Computed values

| Crystal | System | Method | Remark | Adsorption energy relative to that on the clean surface (positive = destabilized) [eV] |
|---|---|---|---|---|
| TaI5* on Al-terminated Al3Ta(110) precovered with 17.2 Al*/nm² | slab area 1.4 × 10⁻¹⁴ cm² per cell | optB88-vdW//rev-vdW-DF2 | the same calculation in rev-vdW-DF2 missed its lab check on clean surfaces; the surface itself rearranges; an adsorbed state may be short-lived | 0.33 |
| atomic O on Ru (10-15) pre-dosed with Me-amd at 2.4 nm⁻² | 1.69 nm² cell, Me-amd: N,N'-dimethylacetamidinate | rev-vdW-DF2 | this method missed its lab check on clean surfaces; the clean surface's cell may differ in width | 0.23 |